Sc$_{2}$YN$_{3}$ (space group Cmcm) / r2SCAN meta-GGA / volume per atom: 14.6 A^3/atom